First-principles data

| Compound | Symmetry | Case | Functional | Remark | Result |
|---|---|---|---|---|---|
| tetragonal Fe | I4/mmm | neutral Fe vacancy (VFe), 32-atom supercell | DFT (PBE) | - | average outward breathing displacement of the defect's nearest neighbours -0.018 Å; largest displacement of a host atom 0.038 Å |
| trigonal Ga$_4$TeSe$_3$ | P3m1 | Te-site Br (BrTe), site fraction 1/4 | PBE+D3(BJ) | - | calculated maximum gap around the Fermi energy 0.385 eV; calculated HOMO-LUMO energy gap ΔE$_{HL}$ 0.000 eV |
| scheelite-type RbTcO$_4$(001) surface | - | t$_{film}$ = 9.8 Å | MS2 | - | valence band maximum below the vacuum level 7.69 eV |
| tetragonal YScN$_2$(110) surface | P4/mmm | t$_{film}$ = 4.7 Å | hybrid DFT (HSE06) | - | calculated E$_g$ 1.41 eV |
| monoclinic In$_2$ScGaAl$_4$N$_8$ | Cm | - | DFT (PBEsol) | - | calculated E$_g$ 1.87 eV |
| monoclinic WIrO$_4$(001) surface | P2$_1$/c | t$_{film}$ = 7.8 Å | DFT (PBEsol) | - | workfunction 4.88 eV |
| PtTe | R-3m | - | DFT (PBE) | - | average DOS within approximately ±0.2 eV of the Fermi level 0.473 states/eV per atom; ⟨v$_F$⟩ 7.738 10⁵ m/s |
| triclinic Al$_2$Ga$_4$P$_3$As$_3$ | P1 | neutral P antisite on the Ga site (PGa) (site 2 of 4), 36-atom supercell | DFT (r2SCAN) | - | average outward breathing displacement of the defect's nearest neighbours 0.059 Å; largest displacement of a host atom 0.102 Å |
| tetragonal WGeSi | I4mm | Ge-site Al (AlGe), site fraction 1/9 | DFT (PBE) | - | ΔE$_{sub}$ -0.67 eV |
| rhombohedral Al$_5$P$_3$N$_2$ | R3m | - | PET-MAD-S 1.6 (machine-learned potential) | - | volume per atom 16.0 Å³/atom |
| A15 Mo$_3$Al | Pm$\bar{3}$n | - | DFT (PBE) | - | average DOS within approximately ±0.4 eV of the Fermi level 0.445 states/eV per atom |
| rock-salt SrS | Fm-3m | (001) surface, 11.8 Å film | HSEsol | - | valence band maximum below the vacuum level 5.21 eV |
| trigonal InGaAlP$_3$ | P3m1 | - | DFT (PBEsol) | - | hole effective mass (harmonic mean over directions) 0.236 m0; polycrystalline shear modulus in the Voigt-Reuss-Hill approximation 42.07 GPa; polycrystalline Young's modulus (Hill) 107.0 GPa; C$_{11}$ 140.1 GPa; C$_{12}$ 48.77 GPa |
| alpha-Ca | - | - | SCAN | - | average DOS within approximately ±0.4 eV of the Fermi level 1.054 states/eV per atom |
| CuSbS2 | Pmn21 | (100) surface, 5.8 Å film | DFT (PBEsol) | - | average nearest-neighbour interatomic distance 2.365 Å; z$_{max}$ − z$_{min}$ of the slab's atomic positions 4.788 Å; shortest nearest-neighbor distance 2.185 Å |
| tetragonal Sr$_2$HfZrO$_6$ | I4/m | - | HSE06@PBE | - | calculated minimum vertical band gap 5.831 eV |
| antifluorite K2O | Fm-3m | (110) surface, 6.7 Å film | DFT (PBEsol) | - | valence band maximum below the vacuum level 2.56 eV |
| trigonal MoWS$_3$Se | P3m1 | - | DFT (LDA) | - | calculated maximum gap around the Fermi energy 0.649 eV; calculated HOMO-LUMO energy gap ΔE$_{HL}$ 0.649 eV |
| rhombohedral PbHgTe$_2$ | R3m | ultrathin sheet, 3-layer stack | PW91 | doubtful: the gap is so narrow that the bands may be inverted | electron effective mass 0.06 m0 |
| A7 Sb | - | substitutional Cd impurity (CdSb), site fraction 1/32 | DFT (PBEsol) | - | ΔE$_{sub}$ 0.42 eV |
| NaHg | Cmcm | (001) surface, 5.3 Å film | DFT (PBEsol) | doubtful: it includes the strain energy of another functional's geometry | surface energy per unit area 0.29 J/m^2 |
| WAsBr | Pm | - | PET-OMAD-S (machine-learned potential) | doubtful: it includes the strain energy of another functional's geometry | enthalpy of formation 0.02 eV per atom |
| monoclinic HfZr$_2$Ti$_3$N$_6$(100) surface | C2/m | t$_{film}$ = 4.7 Å | DFT (PBEsol) | - | workfunction 3.09 eV |
| orthorhombic Ti$_2$TaNi$_3$Ge$_3$ | Amm2 | - | DFT (PBEsol) | - | calculated density 9.076 g/cc; average nearest-neighbour interatomic distance 2.446 Å; a 3.679 Å; b lattice parameter 10.73 Å; cell length c 6.214 Å; average distance d$_{avg}$ from Ni to the 4 nearest atoms 2.388 Å |